DFT results

Task: estimate the GFN1-xTB (tight binding) result for In5GaN6 (P3m1) (-0.5% axial strain in the [0001] direction).
Answer: volume 17 Å³ per atom